Simulation summary

CaPt2Sn in P4/mmm, #123
functional: LDA
average volume per atom: 18.2 A^3/atom

CdAuSn in F-43m, #216
functional: r²SCAN
remark: without LO-TO splitting
highest phonon wavenumber at q = 0 (without LO–TO splitting): 121 cm⁻¹

Sr2NiCu in R3m, #160
functional: LDA
remark: doubtful
avg. Fermi velocity vF: 3.706 10⁵ m/s

La2Sc2AlN5 in R3m, #160
functional: optB86b-vdW
mean density of states in a window of roughly ±0.2 eV centred on EF: 0.054 states/eV per atom

MoIr5 in Cmmm, #65, at p = 16 GPa
functional: AM05
calculated energy band gap: 0.00 eV

K2SeCl4 in I4/mmm, #139
functional: WC
average volume per atom: 29.3 A^3/atom

strontium indium oxide in Ama2, #40
functional: HSE06
calculated min. direct gap: 2.827 eV
expt.: SrIn2O4 (tunnel structure, Pnma): band gap 3.6 eV

ordered Ni2Ge0.5Si0.5 in P4/mmm, #123
functional: r²SCAN
unit-cell parameter a: 3.653 Å
c: 5.692 Å
volumetric mass density: 7.334 g cm⁻³
mean NN distance: 2.289 Å

SnGe2Te3 in Cm
functional: rev-vdW-DF2
lowest zone-center optical phonon frequency (negative if imaginary): 55.77 cm⁻¹

ScPdSn in F-43m, #216
functional: r²SCAN
mean density of states in a window of roughly ±0.2 eV centred on EF: 0.862 states/eV per atom
avg. Fermi velocity vF: 3.722 10⁵ m/s
GH: 35.72 GPa
VRH Young's modulus: 96.07 GPa
elastic stiffness coefficient c11: 154.6 GPa
elastic stiffness coefficient c12: 77.27 GPa

FrOsF6 in R-3m, +1% biaxial strain in the (10-10) plane
functional: PBEsol
calculated energy band gap: 1.28 eV

YAgP in P-6m2
functional: optPBE-vdW
mean density of states in a window of roughly ±0.2 eV centred on EF: 0.562 states/eV per atom
avg. Fermi velocity vF: 4.163 10⁵ m/s
direction-averaged ωp: 3.798 eV
Drude ħω_p (ab-plane component): 3.822 eV
Drude ħω_p (c-axis component): 3.750 eV
direction-averaged ρλ: 15.31 10⁻¹⁶ Ω m²

rocksalt mercury(II) sulfide in Fm-3m, #225
functional: LDA
calculated energy band gap: 0.00 eV
expt.: HgS (trigonal): band gap 2.0 eV (approximate value)

HfZrTiS6 in P312
functional: BEEF-vdW
average volume per atom: 23.3 A^3/atom

PtAuAg2 in R3m, #160
functional: r²SCAN
remark: without LO-TO splitting
highest phonon wavenumber at q = 0 (without LO–TO splitting): 170 cm⁻¹

Sr2Sn4Sb3As in Cm, #8
functional: PBEsol
GH: 27.95 GPa
VRH Young's modulus: 68.64 GPa
highest Γ-point phonon frequency of the simulation cell: 162.4 cm⁻¹
energy relative to the composition-weighted average of SrSn2Sb2 and SrSn2As2 in their R-3m forms: 7.323 meV atom⁻¹
Poisson's ratio (Voigt–Reuss–Hill average): 0.228
longitudinal acoustic velocity (polycrystalline average): 3.649 km s⁻¹

V2Nb3N5 in P-6m2, #187
functional: PET-OMat-S (machine-learned potential)
GH: 212.3 GPa
VRH Young's modulus: 522.6 GPa
elastic stiffness coefficient c11: 599.9 GPa
elastic stiffness coefficient c12: 169.6 GPa
elastic stiffness coefficient c13: 157.4 GPa
elastic stiffness coefficient c33: 754.4 GPa

MgCd2Zn2Se5 in I-4m2, #119
functional: PBEsol
E_form: -0.72 eV per atom

LaTaNi2Ge2 in P-3m1, #164
functional: PBEsol
lowest zone-center optical phonon frequency (negative if imaginary): 100.3 cm⁻¹
basal-plane resistivity due to electron-phonon scattering at room temperature: 49.80 micro-ohm cm
ρc (phonon-limited, 300 K): 88.62 micro-ohm cm
electron-phonon coupling constant λ: 0.551
electronic MFP λe (T = 300 K): 2.756 nm

Li2H4O2BrI in Pmm2, #25
functional: SevenNet-0+D3(BJ) (machine-learned potential)
lowest zone-center optical phonon frequency (negative if imaginary): 51.37 cm⁻¹

AgGaSnS4 in I-4, #82
functional: mBEEF
calculated min. direct gap: 1.911 eV

MgYIr4 in F-43m
functional: N12-SX
mean density of states in a window of roughly ±0.2 eV centred on EF: 0.619 states/eV per atom

K2NiF4-type Ba2ZrO4, at p = 6 GPa
functional: HSE06
calculated min. direct gap: 4.821 eV

ordered Sn0.375Si0.625 in Cm, #8
functional: revM06
calculated energy band gap: 1.72 eV

LuGaSe2 in R-3m, #166
functional: WC
average volume per atom: 24.8 A^3/atom

Y2CoPtB in P4/mmm, #123, (110) plane strained biaxially by -1.5%
functional: r²SCAN
unit-cell parameter a: 5.019 Å
c: 3.596 Å
volumetric mass density: 8.117 g cm⁻³
mean NN distance: 2.341 Å
min. Pt–1NN distance: 3.087 Å
d_max from Pt to its first coordination shell: 3.087 Å

Li2MgSnS4 in P2/m, #10
functional: PBEsol
average volume per atom: 17.6 A^3/atom

Be2Zn3CdSeS3Te2 in P1, #1
functional: HSE06
calculated energy band gap: 2.32 eV

pyrochlore Sc2Si2O7 in Fd-3m
functional: PBEsol
remark: without LO-TO splitting
highest phonon wavenumber at q = 0 (without LO–TO splitting): 859 cm⁻¹

Hf2N2Se in P6_3/mmc, #194
functional: r²SCAN+rVV10
reciprocal of the direction-averaged inverse hole effective mass: 0.412 mₑ

HfSnSSe3 in Cm
functional: PET-OMat-S+D3(BJ) (machine-learned potential)
average volume per atom: 24.5 A^3/atom

MoVSe4 in P-6m2, #187
functional: r²SCAN+D3(BJ)
average volume per atom: 20.4 A^3/atom